Task: estimate the RPBE-D3(0) on r2SCAN+rVV10 geometries result for one Si atom on suspended 1H-MoS2 monolayer with a closest-spaced top–bottom pair of S vacancies (remark: r2SCAN+rVV10 missed the one such barrier measured; bonds of the sheet break open; partly strain, at r2SCAN+rVV10's lattice constant).
Answer: ETS for permeation (relative to the free atom) -1.26 eV